Simulation summary

At the r²SCAN+rVV10 level, a slab model of the orthorhombic Pbcn ZrO$_{2}$ (011) surface (free-standing, 8 cation layers) (indexed on a 5.0 × 5.6 × 5.2 Å cell, with 2 H2O taken up on each face per 38 Å² cell) (remark: not checked against measurements; the Pbcn crystal isn't quite a minimum; it may have no barrier to the lower form; only metastable) shows a mean cation Bader charge in cation layer 1 (counted from the surface, mean of both faces) of 2.68 e, a mean cation Bader charge in cation layer 2 (counted from the surface, mean of both faces) of 2.69 e, a mean cation Bader charge in cation layer 3 (counted from the surface, mean of both faces) of 2.67 e and a mean cation Bader charge in cation layer 4 (counted from the surface, mean of both faces) of 2.69 e.

At the r²SCAN+rVV10 level, an unsupported 8-cation-layer HfO$_{2}$ (110) slab cleaved from the monoclinic P21/c phase (with 2 × (O replaced by 2 F) on each face per 38 Å² cell) (remark: not checked against measurements) shows a mean cation Bader charge in cation layer 1 (counted from the surface, mean of both faces) of 2.68 e, a mean cation Bader charge in cation layer 2 (counted from the surface, mean of both faces) of 2.67 e, a mean cation Bader charge in cation layer 3 (counted from the surface, mean of both faces) of 2.66 e and a mean cation Bader charge in cation layer 4 (counted from the surface, mean of both faces) of 2.65 e.